Calculated properties

vapor-phase conversion of SiHI<sub>2</sub>CH<sub>2</sub>CH<sub>3</sub> and Zn(C<sub>2</sub>H<sub>5</sub>)<sub>2</sub> into SiI<sub>2</sub>(CH<sub>2</sub>CH<sub>3</sub>)<sub>2</sub> and ZnH(C<sub>2</sub>H<sub>5</sub>) by exchange of ligands / transition-state theory with Eckart tunneling on r²SCAN-D4//ωB97X-D3(BJ) (remark: not checked against measurements) / decadic logarithm of the reaction rate constant in cm³ per molecule per second at 100 °C in the high-pressure limit: -30.1 / decadic logarithm of the reaction rate constant in cm³ per molecule per second at 200 °C in the high-pressure limit: -27.3 / decadic logarithm of the reaction rate constant in cm³ per molecule per second at 300 °C in the high-pressure limit: -25.4 / decadic logarithm of the reaction rate constant in cm³ per molecule per second at 400 °C in the high-pressure limit: -24.1
the gas-phase protolysis MoCl2I3 + HI → MoClI4 + HCl / transition-state theory with Eckart tunneling on ωB97M-V//ωB97X-D3(BJ) (remark: this method missed its lab check on rates) / decadic logarithm of the reaction rate constant in cm³ per molecule per second at 100 °C in the high-pressure limit: -21.2 / decadic logarithm of the reaction rate constant in cm³ per molecule per second at 200 °C in the high-pressure limit: -19.7 / decadic logarithm of the reaction rate constant in cm³ per molecule per second at 300 °C in the high-pressure limit: -18.8 / decadic logarithm of the reaction rate constant in cm³ per molecule per second at 400 °C in the high-pressure limit: -18.0
vapor-phase conversion of Co(CH<sub>2</sub>CHCH<sub>2</sub>)(CO)<sub>3</sub> and BCl<sub>3</sub> into CoCl(CO)<sub>3</sub> and BCl<sub>2</sub>CH<sub>2</sub>CHCH<sub>2</sub> by exchange of ligands / transition-state theory with Eckart tunneling on r²SCAN-D4//ωB97X-D3(BJ) (ωB97X-V for some structures) (remark: not checked against measurements; part of the path wasn't followed, so the barrier may be higher; needs a change of spin, so may be far slower) / log10 of the singlet-channel high-pressure limiting rate coefficient in cm³ molecule⁻¹ s⁻¹ at 100 °C: -29.9 / log10 of the singlet-channel high-pressure limiting rate coefficient in cm³ molecule⁻¹ s⁻¹ at 200 °C: -26.8 / log10 of the singlet-channel high-pressure limiting rate coefficient in cm³ molecule⁻¹ s⁻¹ at 300 °C: -24.8 / log10 of the singlet-channel high-pressure limiting rate coefficient in cm³ molecule⁻¹ s⁻¹ at 400 °C: -23.3
gas-phase abstraction Pt(MeCp)(CH3)3 + CF3 → Pt(MeCp)(CH2)(CH3)2 + CHF3 / transition-state theory with Eckart tunneling on ωB97M-V//ωB97X-D3(BJ) (remark: not checked against measurements) / decadic logarithm of the reaction rate constant in cm³ per molecule per second at 100 °C in the high-pressure limit: -16.9 / decadic logarithm of the reaction rate constant in cm³ per molecule per second at 200 °C in the high-pressure limit: -16.5 / decadic logarithm of the reaction rate constant in cm³ per molecule per second at 300 °C in the high-pressure limit: -16.2 / decadic logarithm of the reaction rate constant in cm³ per molecule per second at 400 °C in the high-pressure limit: -16.0
the gas-phase ligand exchange Si(CH3)4 + GeH4 → SiH(CH3)3 + GeH3CH3 / transition-state theory with Eckart tunneling on ωB97M-V//ωB97X-D3(BJ) (remark: not checked against measurements) / decadic logarithm of the reaction rate constant in cm³ per molecule per second at 100 °C in the high-pressure limit: -60.7 / decadic logarithm of the reaction rate constant in cm³ per molecule per second at 200 °C in the high-pressure limit: -50.6 / decadic logarithm of the reaction rate constant in cm³ per molecule per second at 300 °C in the high-pressure limit: -44.0 / decadic logarithm of the reaction rate constant in cm³ per molecule per second at 400 °C in the high-pressure limit: -39.3
gas-phase proton-transfer reaction VCl<sub>4</sub> + H<sub>2</sub>O<sub>2</sub> → V(OOH)Cl<sub>3</sub> + HCl / transition-state theory with Eckart tunneling on CCSD(T)//ωB97X-D3(BJ) (remark: the same calculation in ωB97M-V missed its lab check on rates; its basis overbinds saddles with such heavy atoms, so the barrier is probably too low) / decadic logarithm of the reaction rate constant in cm³ per molecule per second at 100 °C in the high-pressure limit: -17.8 / decadic logarithm of the reaction rate constant in cm³ per molecule per second at 200 °C in the high-pressure limit: -17.0 / decadic logarithm of the reaction rate constant in cm³ per molecule per second at 300 °C in the high-pressure limit: -16.5 / decadic logarithm of the reaction rate constant in cm³ per molecule per second at 400 °C in the high-pressure limit: -16.1
the gas-phase reaction MoH2Cp2 + Si(OH)(CH3)(OSiH3)2 → MoH(OSi(CH3)(OSiH3)2)Cp2 + H2, second reactant: a molecular model of a silanol beside a methyl; surface modeled: a low-k organosilicate / transition-state theory with Eckart tunneling on PW6B95-D3(BJ)//ωB97X-D3(BJ) (remark: not checked against measurements) / decadic logarithm of the reaction rate constant in cm³ per molecule per second at 100 °C in the high-pressure limit: -38.1 / decadic logarithm of the reaction rate constant in cm³ per molecule per second at 200 °C in the high-pressure limit: -33.6 / decadic logarithm of the reaction rate constant in cm³ per molecule per second at 300 °C in the high-pressure limit: -30.6 / decadic logarithm of the reaction rate constant in cm³ per molecule per second at 400 °C in the high-pressure limit: -28.4
the gas-phase protolysis TaCl5 + CH3C(O)OH → Ta(CH3C(O)O)Cl4 + HCl / transition-state theory with Eckart tunneling on PW6B95-D3(BJ)//ωB97X-D3(BJ) (remark: the same calculation in ωB97M-V missed its lab check on rates; part of the path wasn't followed, so the barrier may be higher; overstated, as the saddle lies below the reactants) / decadic logarithm of the reaction rate constant in cm³ per molecule per second at 100 °C in the high-pressure limit: -13.8 / decadic logarithm of the reaction rate constant in cm³ per molecule per second at 200 °C in the high-pressure limit: -13.8 / decadic logarithm of the reaction rate constant in cm³ per molecule per second at 300 °C in the high-pressure limit: -13.8 / decadic logarithm of the reaction rate constant in cm³ per molecule per second at 400 °C in the high-pressure limit: -13.7
vapor-phase conversion of MoHF<sub>5</sub> and SiH<sub>4</sub> into MoH<sub>2</sub>F<sub>4</sub> and SiH<sub>3</sub>F by exchange of ligands / transition-state theory with Eckart tunneling on PW6B95-D3(BJ)//ωB97X-D3(BJ) (remark: not checked against measurements; a lower saddle may exist) / decadic logarithm of the reaction rate constant in cm³ per molecule per second at 100 °C in the high-pressure limit: -21.1 / decadic logarithm of the reaction rate constant in cm³ per molecule per second at 200 °C in the high-pressure limit: -19.5 / decadic logarithm of the reaction rate constant in cm³ per molecule per second at 300 °C in the high-pressure limit: -18.4 / decadic logarithm of the reaction rate constant in cm³ per molecule per second at 400 °C in the high-pressure limit: -17.5
gas-phase reaction WCl5 + cyclo[OSiH2OSiH2OSiH2OSiH2] → W(OSiH2OSiH2OSiH2OSiH2Cl)Cl4, second reactant: a molecular model of a siloxane ring of four Si; surface modeled: silica / transition-state theory with Eckart tunneling on r²SCAN-D4//ωB97X-D3(BJ) (ωB97X-V for some structures) (remark: not checked against measurements; strong spin-orbit coupling is left out) / decadic logarithm of the reaction rate constant in cm³ per molecule per second at 100 °C in the high-pressure limit: -21.2 / decadic logarithm of the reaction rate constant in cm³ per molecule per second at 200 °C in the high-pressure limit: -20.1 / decadic logarithm of the reaction rate constant in cm³ per molecule per second at 300 °C in the high-pressure limit: -19.3 / decadic logarithm of the reaction rate constant in cm³ per molecule per second at 400 °C in the high-pressure limit: -18.7
gas-phase oxidative addition of HI to Co(CH<sub>2</sub>CHCH<sub>2</sub>)(CO)<sub>2</sub> to form CoH(CH<sub>2</sub>CHCH<sub>2</sub>)I(CO)<sub>2</sub> / transition-state theory with Eckart tunneling on CCSD(T)//ωB97X-D3(BJ) (remark: the same calculation in ωB97M-V missed its lab check on rates; a large T1 diagnostic; overstated, as the saddle lies below the reactants; may be far slower at low pressure; its basis overbinds saddles with such heavy atoms, so the barrier is probably too low) / decadic logarithm of the reaction rate constant in cm³ per molecule per second at 100 °C in the high-pressure limit: -9.9 / decadic logarithm of the reaction rate constant in cm³ per molecule per second at 200 °C in the high-pressure limit: -10.6 / decadic logarithm of the reaction rate constant in cm³ per molecule per second at 300 °C in the high-pressure limit: -11.1 / decadic logarithm of the reaction rate constant in cm³ per molecule per second at 400 °C in the high-pressure limit: -11.5
gas-phase protolysis TaH(NH2)2Cp2 + NH3 → Ta(NH2)3Cp2 + H2 / transition-state theory with Eckart tunneling on ωB97M-V//ωB97X-D3(BJ) (remark: this method missed its lab check on rates) / decadic logarithm of the reaction rate constant in cm³ per molecule per second at 100 °C in the high-pressure limit: -26.9 / decadic logarithm of the reaction rate constant in cm³ per molecule per second at 200 °C in the high-pressure limit: -24.1 / decadic logarithm of the reaction rate constant in cm³ per molecule per second at 300 °C in the high-pressure limit: -22.2 / decadic logarithm of the reaction rate constant in cm³ per molecule per second at 400 °C in the high-pressure limit: -20.8